At the r²SCAN+U level, tetragonal Ba₃Cu₃Sc₄O₁₂ (space group I4/mcm) shows a depth of the other spin channel's band edge below the valence band maximum of 0.69 eV and a fully spin-polarised energy range at the bottom of the conduction band of 1.53 eV.
According to r2SCAN meta-GGA, orthorhombic Sr₂ZnRhO₅ (space group Cmc2₁) has an electron effective mass m_e* along the a direction of 1.4 mₑ, a conduction-band effective mass along c of 11 mₑ and an electron m* (∥ b) of 40 mₑ.